## a shorted capacitor of wurtzite Al0.67Sc0.33N (0001) between Pt(111) electrodes, 8 cation planes thick, ordered alloy with zigzag chains of the rarer cation, fcc Pt strained to fit the film, abrupt single-domain model, with Ru in place of the metal of the electrode's first plane at its top interface, polarized away from the top interface
PBEsol on r2SCAN+rVV10 geometries results
remark: not checked against measurements; an electrode reconstructed
shift of the top interface's electron barrier from the unmodified interface's: -0.24 eV

## zero-bias MIM junction of FE Hf0.5Zr0.5O2(001) (Pca2_1) with Mo(110) on both sides, N = 8 cation planes, ordered solid solution, bcc Mo coherently strained to the film, abrupt single-domain slab, P measured from cubic Fm-3m fluorite, one monolayer of Nb in place of the top electrode's first plane, polarized away from the top interface
PBEsol on r2SCAN+rVV10 geometries results
remark: not checked against measurements
shift of the top interface's electron barrier from the unmodified interface's: -0.48 eV